Computed values

Within HSE06 + Boltzmann transport with a constant mean free path, IrSn2 (space group Fm-3m, No. 225) (crystal structure from r2SCAN) (remark: the same calculation in r2SCAN missed its lab check) is found to have an ordinary weak-field Hall coefficient at 295 K (negative if electron-like) of 3.18 ×10⁻¹⁰ m³/C.
Within r2SCAN with spin–orbit coupling + Boltzmann transport with a constant relaxation time, Pd13Ga5 (space group C2/m, No. 12) (structure optimized with r2SCAN, axes chosen so that a > c > b) (remark: the same calculation in r2SCAN missed its lab check on Hall coefficients for a constant mean free path) is found to have an ordinary weak-field Hall coefficient at 295 K (negative if electron-like) (averaged over directions) of -1.87 ×10⁻¹⁰ m³/C.
shandite-type Ni3Sn2S2 (space group R-3m) (r2SCAN structure) was studied in PBEsol + Boltzmann transport with a constant mean free path (remark: the same calculation in r2SCAN missed its lab check), where its ordinary weak-field Hall coefficient at 295 K (negative if electron-like) (field along a) equals -2.43 ×10⁻¹⁰ m³/C, its ordinary weak-field Hall coefficient at 295 K (negative if electron-like) (field along c) equals -5.11 ×10⁻¹⁰ m³/C and its ordinary weak-field Hall coefficient at 295 K (negative if electron-like) (averaged over directions) equals -3.33 ×10⁻¹⁰ m³/C.
Within r2SCAN with spin–orbit coupling + Boltzmann transport with a constant relaxation time, Ti2Ni2In (space group P42/mnm, No. 136) (crystal structure from r2SCAN) (remark: the same calculation in r2SCAN missed its lab check on Hall coefficients for a constant mean free path; so anisotropic that a polycrystal's value can lie far from the mean) is found to have an ordinary weak-field Hall coefficient at 295 K (negative if electron-like) (field along a) of 3.89 ×10⁻¹⁰ m³/C, an ordinary weak-field Hall coefficient at 295 K (negative if electron-like) (field along c) of 7.56 ×10⁻¹⁰ m³/C and an ordinary weak-field Hall coefficient at 295 K (negative if electron-like) (averaged over directions) of 5.11 ×10⁻¹⁰ m³/C.
Within LAK + Boltzmann transport with a constant mean free path, Au3Cd5 (space group I4/mcm, No. 140) (crystal structure from r2SCAN) (remark: the same calculation in r2SCAN missed its lab check) is found to have an ordinary weak-field Hall coefficient at 295 K (negative if electron-like) (field along a) of -4.58 ×10⁻¹⁰ m³/C, an ordinary weak-field Hall coefficient at 295 K (negative if electron-like) (field along c) of -8.79 ×10⁻¹⁰ m³/C and an ordinary weak-field Hall coefficient at 295 K (negative if electron-like) (averaged over directions) of -5.99 ×10⁻¹⁰ m³/C.
Within LAK + Boltzmann transport with a constant mean free path, LiNi2Sn (space group Fm-3m, No. 225) (crystal structure from r2SCAN) (remark: the same calculation in r2SCAN missed its lab check; the lattice has imaginary phonons at 295 K in one or more functionals) is found to have an ordinary weak-field Hall coefficient at 295 K (negative if electron-like) of 0.117 ×10⁻¹⁰ m³/C.
Within r2SCAN + Boltzmann transport with electron-phonon scattering, AuCu3-type YSn3 (space group Pm-3m) (remark: this method missed its lab check on Hall coefficients for a constant mean free path; the functionals disagree on the Hall coefficient's sign; the phonons aren't converged) is found to have an ordinary weak-field Hall coefficient at 295 K (negative if electron-like) of -0.257 ×10⁻¹⁰ m³/C and a phonon-limited Hall mobility at 295 K of 0.91 cm²/(V s).
KAu5 (space group P6/mmm) (r2SCAN structure) was studied in PBEsol + Boltzmann transport with a constant mean free path (remark: the same calculation in r2SCAN missed its lab check), where its ordinary weak-field Hall coefficient at 295 K (negative if electron-like) (field along a) equals -2.03 ×10⁻¹⁰ m³/C, its ordinary weak-field Hall coefficient at 295 K (negative if electron-like) (field along c) equals -4.14 ×10⁻¹⁰ m³/C and its ordinary weak-field Hall coefficient at 295 K (negative if electron-like) (averaged over directions) equals -2.73 ×10⁻¹⁰ m³/C.
Within r2SCAN + Boltzmann transport with a constant mean free path, CaRu2P2 (space group I4/mmm, No. 139) (crystal structure from r2SCAN) (remark: this method missed its lab check; the bands' parts of the mean Hall coefficient nearly cancel, so unequal scattering could change even its sign) is found to have an ordinary weak-field Hall coefficient at 295 K (negative if electron-like) (field along a) of 2.30 ×10⁻¹⁰ m³/C, an ordinary weak-field Hall coefficient at 295 K (negative if electron-like) (field along c) of -3.52 ×10⁻¹⁰ m³/C and an ordinary weak-field Hall coefficient at 295 K (negative if electron-like) (averaged over directions) of 0.359 ×10⁻¹⁰ m³/C.
RbIn4 (space group I4/mmm, No. 139) (crystal structure from r2SCAN) was studied in PBEsol + Boltzmann transport with a constant mean free path (remark: the same calculation in r2SCAN missed its lab check; a component's sign depends on the scattering that is assumed; so anisotropic that a polycrystal's value can lie far from the mean), where its ordinary weak-field Hall coefficient at 295 K (negative if electron-like) (field along a) equals 4.18 ×10⁻¹⁰ m³/C, its ordinary weak-field Hall coefficient at 295 K (negative if electron-like) (field along c) equals 1.66 ×10⁻¹⁰ m³/C and its ordinary weak-field Hall coefficient at 295 K (negative if electron-like) (averaged over directions) equals 3.34 ×10⁻¹⁰ m³/C.
La2Zn3Ge6 (space group Cmcm, No. 63) (r2SCAN-optimized geometry with lattice parameters c < a < b) was studied in PBEsol + Boltzmann transport with a constant mean free path (remark: the same calculation in r2SCAN missed its lab check; so anisotropic that a polycrystal's value can lie far from the mean), where its ordinary weak-field Hall coefficient at 295 K (negative if electron-like) (field along a) equals -12.1 ×10⁻¹⁰ m³/C, its ordinary weak-field Hall coefficient at 295 K (negative if electron-like) (field along b) equals 6.65 ×10⁻¹⁰ m³/C, its ordinary weak-field Hall coefficient at 295 K (negative if electron-like) (field along c) equals -25.2 ×10⁻¹⁰ m³/C and its ordinary weak-field Hall coefficient at 295 K (negative if electron-like) (averaged over directions) equals -10.2 ×10⁻¹⁰ m³/C.
base-centered orthorhombic (BCO) TiNi (r²SCAN geometry, a < c < b setting) was studied in PBEsol + Boltzmann transport with a constant relaxation time (remark: the same calculation in r2SCAN missed its lab check on Hall coefficients for a constant mean free path), where its ordinary weak-field Hall coefficient at 295 K (negative if electron-like) (field along a) equals -7.21 ×10⁻¹⁰ m³/C, its ordinary weak-field Hall coefficient at 295 K (negative if electron-like) (field along b) equals 3.49 ×10⁻¹⁰ m³/C, its ordinary weak-field Hall coefficient at 295 K (negative if electron-like) (field along c) equals -4.75 ×10⁻¹⁰ m³/C and its ordinary weak-field Hall coefficient at 295 K (negative if electron-like) (averaged over directions) equals -2.82 ×10⁻¹⁰ m³/C.
Within r2SCAN with spin–orbit coupling + Boltzmann transport with a constant relaxation time, WCoP (space group Pnma) (r2SCAN structure, axes b < a < c) (remark: the same calculation in r2SCAN missed its lab check on Hall coefficients for a constant mean free path; the mean Hall coefficient's sign depends on the scattering that is assumed; so anisotropic that a polycrystal's value can lie far from the mean) is found to have an ordinary weak-field Hall coefficient at 295 K (negative if electron-like) (field along a) of 5.31 ×10⁻¹⁰ m³/C, an ordinary weak-field Hall coefficient at 295 K (negative if electron-like) (field along b) of -2.65 ×10⁻¹⁰ m³/C, an ordinary weak-field Hall coefficient at 295 K (negative if electron-like) (field along c) of 1.58 ×10⁻¹⁰ m³/C and an ordinary weak-field Hall coefficient at 295 K (negative if electron-like) (averaged over directions) of 1.42 ×10⁻¹⁰ m³/C.
potassium graphite (KC8) (crystal structure from r²SCAN, cell edges a, b, c in order of increasing length) was studied in HSE06 + Boltzmann transport with a constant mean free path (remark: the same calculation in r2SCAN missed its lab check; a component's sign depends on the scattering that is assumed; so anisotropic that a polycrystal's value can lie far from the mean), where its ordinary weak-field Hall coefficient at 295 K (negative if electron-like) (field along a) equals -16.5 ×10⁻¹⁰ m³/C, its ordinary weak-field Hall coefficient at 295 K (negative if electron-like) (field along b) equals -2.32 ×10⁻¹⁰ m³/C, its ordinary weak-field Hall coefficient at 295 K (negative if electron-like) (field along c) equals 0.005 ×10⁻¹⁰ m³/C and its ordinary weak-field Hall coefficient at 295 K (negative if electron-like) (averaged over directions) equals -6.26 ×10⁻¹⁰ m³/C.
Pd7Se2 (space group P21/c, No. 14) (DFT-r2SCAN optimised structure, b0 < a0 < c0) was studied in r2SCAN with spin–orbit coupling + Boltzmann transport with a constant mean free path (remark: the same calculation in r2SCAN missed its lab check; the mean Hall coefficient's sign depends on the scattering that is assumed), where its ordinary weak-field Hall coefficient at 295 K (negative if electron-like) (averaged over directions) equals -1.08 ×10⁻¹⁰ m³/C.
LiCu2P2 (space group I4/mmm, No. 139) (crystal structure from r2SCAN) was studied in PBEsol + Boltzmann transport with a constant relaxation time (remark: the same calculation in r2SCAN missed its lab check on Hall coefficients for a constant mean free path), where its ordinary weak-field Hall coefficient at 295 K (negative if electron-like) (field along a) equals 2.31 ×10⁻¹⁰ m³/C, its ordinary weak-field Hall coefficient at 295 K (negative if electron-like) (field along c) equals 1.35 ×10⁻¹⁰ m³/C and its ordinary weak-field Hall coefficient at 295 K (negative if electron-like) (averaged over directions) equals 1.99 ×10⁻¹⁰ m³/C.
Within r2SCAN + Boltzmann transport with a constant mean free path, Ca5Hg3 (space group I4/mcm) (r2SCAN structure) (remark: this method missed its lab check; the bands' parts of the mean Hall coefficient nearly cancel, so unequal scattering could change even its sign) is found to have an ordinary weak-field Hall coefficient at 295 K (negative if electron-like) (field along a) of -2.08 ×10⁻¹⁰ m³/C, an ordinary weak-field Hall coefficient at 295 K (negative if electron-like) (field along c) of -2.52 ×10⁻¹⁰ m³/C and an ordinary weak-field Hall coefficient at 295 K (negative if electron-like) (averaged over directions) of -2.23 ×10⁻¹⁰ m³/C.
CsCl-type RuGa (crystal structure from r2SCAN) was studied in HSE06 + Boltzmann transport with a constant mean free path (remark: the same calculation in r2SCAN missed its lab check), where its ordinary weak-field Hall coefficient at 295 K (negative if electron-like) equals 1.74 ×10⁻¹⁰ m³/C.
Within PBEsol + Boltzmann transport with a constant relaxation time, Zr2NiAs2 (space group P63/mmc, No. 194) (crystal structure from r2SCAN) (remark: the same calculation in r2SCAN missed its lab check on Hall coefficients for a constant mean free path) is found to have an ordinary weak-field Hall coefficient at 295 K (negative if electron-like) (field along a) of -40.0 ×10⁻¹⁰ m³/C, an ordinary weak-field Hall coefficient at 295 K (negative if electron-like) (field along c) of -30.1 ×10⁻¹⁰ m³/C and an ordinary weak-field Hall coefficient at 295 K (negative if electron-like) (averaged over directions) of -36.7 ×10⁻¹⁰ m³/C.
L12 Pt3Ga (space group Pm-3m) (r2SCAN structure) was studied in LAK + Boltzmann transport with a constant mean free path (remark: the same calculation in r2SCAN missed its lab check; the lattice has imaginary phonons at 295 K in one or more functionals), where its ordinary weak-field Hall coefficient at 295 K (negative if electron-like) equals 2.35 ×10⁻¹⁰ m³/C.
LuPt2B (space group P6222, No. 180) (crystal structure from r2SCAN) was studied in r2SCAN with spin–orbit coupling + Boltzmann transport with a constant relaxation time (remark: the same calculation in r2SCAN missed its lab check on Hall coefficients for a constant mean free path; the mean Hall coefficient's sign depends on the scattering that is assumed), where its ordinary weak-field Hall coefficient at 295 K (negative if electron-like) (field along a) equals -18.8 ×10⁻¹⁰ m³/C, its ordinary weak-field Hall coefficient at 295 K (negative if electron-like) (field along c) equals 32.1 ×10⁻¹⁰ m³/C and its ordinary weak-field Hall coefficient at 295 K (negative if electron-like) (averaged over directions) equals -1.84 ×10⁻¹⁰ m³/C.
SrZn2 (space group Imma, No. 74) (r²SCAN geometry, a < c < b setting) was studied in LAK + Boltzmann transport with a constant mean free path (remark: the same calculation in r2SCAN missed its lab check; a component's sign depends on the scattering that is assumed), where its ordinary weak-field Hall coefficient at 295 K (negative if electron-like) (field along a) equals -2.66 ×10⁻¹⁰ m³/C, its ordinary weak-field Hall coefficient at 295 K (negative if electron-like) (field along b) equals -0.753 ×10⁻¹⁰ m³/C, its ordinary weak-field Hall coefficient at 295 K (negative if electron-like) (field along c) equals 3.26 ×10⁻¹⁰ m³/C and its ordinary weak-field Hall coefficient at 295 K (negative if electron-like) (averaged over directions) equals -0.052 ×10⁻¹⁰ m³/C.
YCI (space group C2/m) (r2SCAN structure, axes b < a < c) was studied in r2SCAN with spin–orbit coupling + Boltzmann transport with a constant relaxation time (remark: the same calculation in r2SCAN missed its lab check on Hall coefficients for a constant mean free path; without dispersion, so weakly bound layers or chains may lie too far apart; so anisotropic that a polycrystal's value can lie far from the mean; numerically unsure, as it hardly conducts in one direction), where its ordinary weak-field Hall coefficient at 295 K (negative if electron-like) (averaged over directions) equals 13.2 ×10⁻¹⁰ m³/C.
B2 MgAu (crystal structure from r2SCAN) was studied in r2SCAN with spin–orbit coupling + Boltzmann transport with a constant relaxation time (remark: the same calculation in r2SCAN missed its lab check on Hall coefficients for a constant mean free path), where its ordinary weak-field Hall coefficient at 295 K (negative if electron-like) equals -0.486 ×10⁻¹⁰ m³/C.
Within LAK + Boltzmann transport with a constant mean free path, Ag (space group Fm-3m) (r2SCAN structure) (remark: the same calculation in r2SCAN missed its lab check) is found to have an ordinary weak-field Hall coefficient at 295 K (negative if electron-like) of -0.733 ×10⁻¹⁰ m³/C.
Within HSE06 + Boltzmann transport with a constant relaxation time, MgAlSi (space group Pnma, No. 62) (DFT-r2SCAN optimised structure, b0 < a0 < c0) (remark: the same calculation in r2SCAN missed its lab check on Hall coefficients for a constant mean free path; a component's sign depends on the scattering that is assumed; so anisotropic that a polycrystal's value can lie far from the mean) is found to have an ordinary weak-field Hall coefficient at 295 K (negative if electron-like) (field along a) of -0.170 ×10⁻¹⁰ m³/C, an ordinary weak-field Hall coefficient at 295 K (negative if electron-like) (field along b) of -0.556 ×10⁻¹⁰ m³/C, an ordinary weak-field Hall coefficient at 295 K (negative if electron-like) (field along c) of -0.120 ×10⁻¹⁰ m³/C and an ordinary weak-field Hall coefficient at 295 K (negative if electron-like) (averaged over directions) of -0.282 ×10⁻¹⁰ m³/C.
beta-MgAgSb (crystal structure from r2SCAN) was studied in HSE06 + Boltzmann transport with a constant relaxation time (remark: the same calculation in r2SCAN missed its lab check on Hall coefficients for a constant mean free path), where its ordinary weak-field Hall coefficient at 295 K (negative if electron-like) (field along a) equals 11.7 ×10⁻¹⁰ m³/C, its ordinary weak-field Hall coefficient at 295 K (negative if electron-like) (field along c) equals 5.10 ×10⁻¹⁰ m³/C and its ordinary weak-field Hall coefficient at 295 K (negative if electron-like) (averaged over directions) equals 9.50 ×10⁻¹⁰ m³/C.
MoCo2B4 (space group Immm) (axes a < b < c) was studied in r2SCAN + Boltzmann transport with electron-phonon scattering (remark: this method missed its lab check on Hall coefficients for a constant mean free path; may not be converged), where its ordinary weak-field Hall coefficient at 295 K (negative if electron-like) (field along a) equals 0.242 ×10⁻¹⁰ m³/C, its ordinary weak-field Hall coefficient at 295 K (negative if electron-like) (field along b) equals -1.62 ×10⁻¹⁰ m³/C, its ordinary weak-field Hall coefficient at 295 K (negative if electron-like) (field along c) equals 0.733 ×10⁻¹⁰ m³/C, its ordinary weak-field Hall coefficient at 295 K (negative if electron-like) (averaged over directions) equals -0.215 ×10⁻¹⁰ m³/C and its phonon-limited Hall mobility at 295 K (from the means over directions) equals 2.0 cm²/(V s).
Within r2SCAN with spin–orbit coupling + Boltzmann transport with a constant mean free path, Ni2GeP (space group Pbcm) (r2SCAN structure, axes c < b < a) (remark: the same calculation in r2SCAN missed its lab check) is found to have an ordinary weak-field Hall coefficient at 295 K (negative if electron-like) (field along a) of 1.38 ×10⁻¹⁰ m³/C, an ordinary weak-field Hall coefficient at 295 K (negative if electron-like) (field along b) of 0.570 ×10⁻¹⁰ m³/C, an ordinary weak-field Hall coefficient at 295 K (negative if electron-like) (field along c) of -1.43 ×10⁻¹⁰ m³/C and an ordinary weak-field Hall coefficient at 295 K (negative if electron-like) (averaged over directions) of 0.175 ×10⁻¹⁰ m³/C.
Within HSE06 + Boltzmann transport with a constant mean free path, CaIr3Si7 (space group R-3c, No. 167) (crystal structure from r2SCAN) (remark: the same calculation in r2SCAN missed its lab check) is found to have an ordinary weak-field Hall coefficient at 295 K (negative if electron-like) (field along a) of 3.40 ×10⁻¹⁰ m³/C, an ordinary weak-field Hall coefficient at 295 K (negative if electron-like) (field along c) of 7.46 ×10⁻¹⁰ m³/C and an ordinary weak-field Hall coefficient at 295 K (negative if electron-like) (averaged over directions) of 4.75 ×10⁻¹⁰ m³/C.
Within LAK + Boltzmann transport with a constant relaxation time, YRh3Si2 (space group Imma, No. 74) (r2SCAN-optimized geometry with lattice parameters c < a < b) (remark: the same calculation in r2SCAN missed its lab check on Hall coefficients for a constant mean free path; a component's sign depends on the scattering that is assumed; so anisotropic that a polycrystal's value can lie far from the mean) is found to have an ordinary weak-field Hall coefficient at 295 K (negative if electron-like) (field along a) of 12.8 ×10⁻¹⁰ m³/C, an ordinary weak-field Hall coefficient at 295 K (negative if electron-like) (field along b) of 27.8 ×10⁻¹⁰ m³/C, an ordinary weak-field Hall coefficient at 295 K (negative if electron-like) (field along c) of 33.9 ×10⁻¹⁰ m³/C and an ordinary weak-field Hall coefficient at 295 K (negative if electron-like) (averaged over directions) of 24.8 ×10⁻¹⁰ m³/C.
Within r2SCAN + Boltzmann transport with a constant relaxation time, La2B3Br (space group P-6m2) (r2SCAN structure) (remark: this method missed its lab check on Hall coefficients for a constant mean free path; the mean Hall coefficient's sign depends on the scattering that is assumed) is found to have an ordinary weak-field Hall coefficient at 295 K (negative if electron-like) (field along a) of 3.42 ×10⁻¹⁰ m³/C, an ordinary weak-field Hall coefficient at 295 K (negative if electron-like) (field along c) of 28.3 ×10⁻¹⁰ m³/C and an ordinary weak-field Hall coefficient at 295 K (negative if electron-like) (averaged over directions) of 11.7 ×10⁻¹⁰ m³/C.